DFT results

HISS+SOC gives InGaNAs (110) (Pmc2₁) (13.2 Å thick film) a computed band gap Eg of 1.4 eV.

DFT-PBEsol predicts that AgCu (R3̄m) has an enthalpy of formation of 0.1 eV per atom.

DFT-PBEsol gives a neutral Ti vacancy (site 1 of 2) in Zr2Ti2CrN5 (R3m) (40-atom cell) an average DOS within approximately ±0.4 eV of the Fermi level of 0.363 states/eV per atom, a spin polarisation in the vicinity of the Fermi level of 1.94 %, a total spin moment per cell of 8.637 μ_B and a largest local magnetic moment (spin contribution) of 2.080 μ_B.

HISS gives HfTaCN (R3̄m) a computed band gap Eg of 0.0 eV.

DFT (r2SCAN) predicts that CdZn₄Se₄Te (100) (I4̄m2) (4.1 Å thick film) has a surface energy σ of 0.3 J/m².

B1WC gives a neutral vacant oxygen site (VO) in layered antiperovskite Li₇O₂Br₃ (periodic cell with 24 atoms) a computed largest spacing between adjacent energy levels near the Fermi level of 3.271 eV and a computed energy of the lowest unoccupied state relative to the highest occupied state of 2.256 eV.

BLYP predicts that nickel substituting for cobalt (NiCo) in FeCoB₂ (Amm2) (ε_biaxial = +2%, strain plane (100) in the ordered-cell basis, Ni doping level 25%) has an average DOS within approximately ±0.4 eV of the Fermi level of 0.586 states/eV per atom, a spin polarisation in the vicinity of the Fermi level of -16.41 %, a total spin moment per cell of 3.145 μ_B and a largest local magnetic moment (spin contribution) of 0.966 μ_B.

WC predicts that Sr2Ta2O7 (C2/m) has a computed band gap Eg of 4.4 eV. When Sr2Ta2O7 (Cmcm) is measured, the band gap is 4.6 eV (powder).

DFT-PBEsol gives Co₅PdCu₂O₂ (I4/mmm) (remark: doubtful: the cell and its end members may not have kept one structure) a ΔE_mix vs. Pm3̄m Pd₃CuO and Pm3̄m Co₃CuO of -7.828 meV per atom.

DFT-PBEsol predicts that a neutral vacant nitrogen site (VN) (next to 2 Ca, 3 Hf and 1 Sc) in CaScHf₂N₄ (Imma) (periodic cell with 32 atoms) has an average DOS within approximately ±0.4 eV of the Fermi level of 0.188 states/eV per atom.

DD-r²SCANH predicts that tantalum substituting for gallium (TaGa) in zinc-blende GaP (1 of 16 replaced) has a computed energy of the lowest unoccupied state relative to the highest occupied state of 1.313 eV, a total spin moment per cell of 2 μ_B and a largest local magnetic moment (spin contribution) of 0.978 μ_B.

r²SCAN+rVV10 gives iron substituting for vanadium (Fe_{V}) (site 3 of 3) in Ta₄V₃Rh (P4/mmm) (1 of 12 replaced) a substitutional energy of 0.1 eV.